Computed values

We ran r2SCAN+rVV10 on the band of the twist of SiH2 bonded to two Si (one mode per cell) at the reacting site before the step H* + H* → H2(g) (with both atoms from the first of two neighbouring top atoms that aren't dimerised (SiH-H and GeH-H); each site atom also has an outer H) on H/Si(001)-(2×1) (supercell cross-section 2.4 nm²) and found that its harmonic frequency is 605 cm-1 and its harmonic vibrational frequency upon H-to-D isotopic substitution is 428 cm-1.
When the band of the bend of OH bonded to two Al (the higher in wavenumber of 2 such; 2 modes per cell) at the reacting site after the step O-H* + HfCl4 → O-HfCl3* + HCl on OH-terminated α-Al$_2$O$_3$(0001) with 15.3 bridging OH nm⁻² (supercell cross-section 1.4 nm²) is calculated with r2SCAN+rVV10 (remark: such values missed their lab check in r2SCAN+rVV10; the product may have lower forms), the intensity-weighted band centre (harmonic) is 934 cm-1.
When the band of the symmetric In-C stretch of CH3 bonded to In (one mode per cell) at the reacting site after the step O-H* + InMe3 → O-InMe2* + CH4 on alpha-cristobalite SiO$_2$ (101) surface carrying 4.9 × 10¹⁴ single silanols/cm² (supercell cross-section 1.6 nm²) is calculated with DFT (PBEsol) (remark: such values missed their lab check in r2SCAN+rVV10; the product may have lower forms), the harmonic frequency is 483 cm-1.
We ran DFT (PBEsol) on the band of the torsion of NH2 bonded to N (mixed with the skeletal bend at Mo bonded to four F and two N; one mode per cell) at the reacting site after the step N-MoF5* + N2H4 → N-MoF4(NHNH2)* + HF (earlier: MoF6 binds at N-H and loses F as HF; one surface proton had also moved) on NH$_2$/NH-terminated β-Si$_3$N$_4$(0001) (6.0 NH$_2$ nm⁻², 6.0 NH nm⁻²) (supercell cross-section 1.5 nm²) (remark: such values missed their lab check in r2SCAN+rVV10; the product may have lower forms; less sure, as it couples to atoms that were held) and found that its harmonic frequency is 302 cm-1.
We ran HSE06 at r2SCAN's lattice on V$_\text{Ga}$-H$_\text{i}$ in β-Ga$_2$O$_3$ (charge -2, at a 4-fold site of Ga, 4-fold site of Ga and a 4-fold site of Ga, C1 symmetry, local vibrational mode: the highest of 2, mainly a stretch of O-H) and found that its harmonic vibrational frequency is 3692 cm-1.
When N$_\text{O}$-H$_\text{i}$ in monoclinic HfO$_2$ [#14] (charge 0, at a 3-fold site of O, C1 symmetry, local vibrational mode: the highest of 2, mainly a stretch of N-H) is calculated with RPBE at r2SCAN's lattice, the harmonic vibrational frequency is 3346 cm-1.
We ran ωB97X-D3(BJ) on gaseous GaH(OH)⁺ (singlet, cation of: hydrido(hydroxo)gallium) and found that its harmonic vibrational wavenumber (mode 1 of 6, in increasing order) is 487 cm-1, its harmonic vibrational wavenumber (mode 2 of 6, in increasing order) is 503 cm-1, its harmonic vibrational wavenumber (mode 3 of 6, in increasing order) is 671 cm-1, its harmonic vibrational wavenumber (mode 4 of 6, in increasing order) is 870 cm-1, its harmonic vibrational wavenumber (mode 5 of 6, in increasing order) is 2217 cm-1 and its harmonic vibrational wavenumber (mode 6 of 6, in increasing order) is 3852 cm-1.
We ran HSE06 at r2SCAN's lattice on P on Si's site next to interstitial C in 4H-SiC [P63mc] (4H polytype, charge 0, Cs symmetry, local vibrational mode: the 3rd highest of 4, mostly of atoms other than the defect's C and P, in a phonon gap) (remark: its lab check passed, but had no case like this) and found that its harmonic vibrational frequency is 726 cm-1.
When the band of the bend of OH bonded to Ge and Hf (the higher in wavenumber of 2 such; one mode per cell) at the reacting site after the step O-H* + HfCl4 → O-HfCl3* + HCl on Ge(100)-(2×1), with one OH and one H on each dimer, and every OH on the same side of the row (1.3 nm² cell) is calculated with rev-vdW-DF2 (remark: the product may have lower forms), the harmonic frequency is 999 cm-1.
We ran rev-vdW-DF2 on the band of the symmetric C-H stretch of CH3 bonded to Si (3 modes per cell) at the reacting site after the step Si-H* + SiMe3(NMe2) → Si-SiMe3* + HNMe2 on Si0.5Ge0.5(100)-(2×1), with one H on each dimer atom (1.2 nm² cell) (remark: one random arrangement of the alloy; the product may have lower forms) and found that its intensity-weighted band centre (harmonic) is 2927 cm-1.
We ran RPBE at r2SCAN's lattice on V$_\text{N}$-H$_\text{i}$ in GaN (charge 0, Cs symmetry, local vibrational mode: the 2nd highest of 3, a bend or wag of H across its bonds to Ga and Ga) and found that its harmonic vibrational frequency is 817 cm-1.
We ran r2SCAN+rVV10 on the band of the scissor of NH2 bonded to Al and Hf (mixed with the scissor of NH2 bonded to Al; one mode per cell) at the reacting site after the step N-H* + HfCl4 → N-HfCl3* + HCl on AlN(10$\bar{1}$0) fully covered with Al–NH$_2$ and N–H groups (one adsorbate per top-layer Al or N) (supercell cross-section 0.9 nm²) (remark: noisy force constants; the product may have lower forms) and found that its harmonic frequency is 1545 cm-1 and its harmonic vibrational frequency upon H-to-D isotopic substitution is 1137 cm-1.
When gaseous ZrF(OH)⁺ (doublet, cation of: fluoro(hydroxo)zirconium) is calculated with ωB97X-D3(BJ), the harmonic vibrational wavenumber (mode 1 of 6, in increasing order) is 134 cm-1, the harmonic vibrational wavenumber (mode 2 of 6, in increasing order) is 434 cm-1, the harmonic vibrational wavenumber (mode 3 of 6, in increasing order) is 482 cm-1, the harmonic vibrational wavenumber (mode 4 of 6, in increasing order) is 725 cm-1, the harmonic vibrational wavenumber (mode 5 of 6, in increasing order) is 813 cm-1 and the harmonic vibrational wavenumber (mode 6 of 6, in increasing order) is 3878 cm-1.
When the band of the bend of OH bonded to three Zn (the lower in wavenumber of 2 such; one mode per cell) at the reacting site after the step O-H* + SiMe3(NMe2) → O-SiMe3* + HNMe2 on hydroxyl-covered wurtzite-type ZnO(0001) with 5.6 bridged OH groups per nm² (supercell cross-section 1.1 nm²) is calculated with rev-vdW-DF2 (remark: such values missed their lab check in r2SCAN+rVV10; the slab has an unscreened polarization field; the product may have lower forms), the harmonic frequency is 520 cm-1.